[r2SCAN] Mg5PdIn (P4/mmm), Ag substituting for In, 1 in 4: ΔE_sub = 0.4 eV
[PBEsol] Sn2GeSi11 (P1), Ga substituting for Sn (next to 2 Si and 2 Sn), 1 in 4 (remark: doubtful): ΔE_sub = -0.6 eV
[PBEsol] Mg2Sc3Ni3 (P63/mcm, #193), substitutional Mn on the Ni site (Mn_{Ni}), substitution level 1/12: ΔE_sub = 1.7 eV
[SevenNet-l3i5 (machine-learned potential)] MnCo4Ga3 (R-3m), Al substituting for Ga (14-fold site), 1 in 12: ΔE_sub = -0.6 eV
[r²SCAN+rVV10] K2Na2SSe (P4mm, #99), substitutional As on the S site (As_{S}), substitution level 1/4: ΔE_sub = 3.3 eV
[SevenNet-0 (machine-learned potential)] IrRhCuSi (F-43m, #216), substitutional Mn on the Cu site (Mn_{Cu}), substitution level 1/8: ΔE_sub = -0.2 eV
[PET-OMat-S (machine-learned potential)] Ta2V3Rh (P63/mmc), Hf substituting for Ta, 1 in 12: ΔE_sub = -0.3 eV
[PBEsol] lithium niobate-type MgTiO3, substitutional Br on the O site (Br_{O}), substitution level 1/24: ΔE_sub = 5.8 eV
[PET-OMAD-S (machine-learned potential)] Zr3S2Se4, substitutional Bi on the Se site (Bi_{Se}) (site 1 of 2) in a sheet, substitution level 1/12: ΔE_sub = 2.7 eV
[MACE-MPA-0 (machine-learned potential)] TaRuCu (I4mm, #107), substitutional Pt on the Ru site (Pt_{Ru}), substitution level 1/9: ΔE_sub = -0.8 eV
[PET-OMat-S (machine-learned potential)] GaAl2BAs4 (R3m), Sn substituting for Ga, 1 in 4: ΔE_sub = 1.2 eV
[HSE06] Sr3Ga2As4 (C2/m, #12), substitutional Zn on the Ga site (Zn_{Ga}), substitution level 1/6: ΔE_sub = 0.5 eV